First-principles data

- Ba-Zn-Ga compound Ba4Zn3Ga in Pmm2: r2SCAN meta-GGA bulk modulus 24 GPa
- ScNi6P4 in P-6m2: r2SCAN meta-GGA bulk modulus 189 GPa
- La4GeSe3 in I4/mmm: r²SCAN+rVV10 bulk modulus 71 GPa
- YPd2Ga5 in Immm: r2SCAN meta-GGA bulk modulus 106 GPa
- Zr2NiSiP in P6_3/mmc: r2SCAN meta-GGA bulk modulus 154 GPa
- AgSbP2S6 in P-1: r²SCAN+rVV10 bulk modulus 22 GPa
- V-W-Al compound VW5Al2 in P-4m2: r2SCAN meta-GGA bulk modulus 253 GPa
- LaNi2Cu3 in P6/mmm: r2SCAN meta-GGA bulk modulus 126 GPa
- LaYAu4 in C2/m: r2SCAN meta-GGA bulk modulus 70 GPa
- Y4BTe3 in Cmmm: r²SCAN+rVV10 bulk modulus 68 GPa
- Ti-Ni-Zn compound Ti2NiZn in P4mm: r2SCAN meta-GGA bulk modulus 141 GPa
- yttrium gold silicide Y2AuSi in Amm2: r2SCAN meta-GGA bulk modulus 89 GPa
- strontium indium silicide Sr2InSi2 in Cmmm: r2SCAN meta-GGA bulk modulus 42 GPa
- niobium manganese germanide NbMnGe in Pnma: r2SCAN meta-GGA bulk modulus 140 GPa
- Mg-Ir-Sn compound Mg2IrSn in P6_3/mmc: r2SCAN meta-GGA bulk modulus 103 GPa
- barium indium gallium germanide Ba3InGaGe2 in Imm2: r2SCAN meta-GGA bulk modulus 35 GPa
- magnesium manganese fluoride MgMn2F6 in P4_2/mnm: r²SCAN+U bulk modulus 98 GPa
- yttrium zirconium antimonide Y2ZrSb3 in I4/mmm: r²SCAN+rVV10 bulk modulus 76 GPa
- Ti3TeS5 in P3m1: r²SCAN+rVV10 bulk modulus 40 GPa
- barium indium selenide Ba3In2Se6 in C2/c: r²SCAN+rVV10 bulk modulus 32 GPa
- Ba-Ir-Cu-Zn compound BaIrCuZn in R3m: r2SCAN meta-GGA bulk modulus 70 GPa
- InO in I4/mmm: r2SCAN meta-GGA bulk modulus 96 GPa
- Sr2MnHfS5 in Cmc21: r2SCAN meta-GGA bulk modulus 44 GPa
- Ba3Pd3Ga in C2/m: r2SCAN meta-GGA bulk modulus 30 GPa
- bismuth magnesium chromium oxide BiMg2CrO6 in Cmcm: r²SCAN+U bulk modulus 87 GPa
- Ti-Ni-Rh-Zn compound TiNiRh4Zn2 in P4/mmm: r2SCAN meta-GGA bulk modulus 212 GPa
- C6H3OP in Pnma: r²SCAN+rVV10 bulk modulus 11 GPa
- disulfur dibromide in Aea2: r²SCAN+rVV10 bulk modulus 11 GPa
- YbIrSn in P-62m: r2SCAN meta-GGA bulk modulus 117 GPa
- paracostibite (cobalt antimony sulfide): r2SCAN meta-GGA bulk modulus 122 GPa
- Ca2MnAsO6 in P2_1/m: r²SCAN+U bulk modulus 163 GPa
- scandium nickel copper carbide Sc2NiCuC in P4/mmm: r2SCAN meta-GGA bulk modulus 130 GPa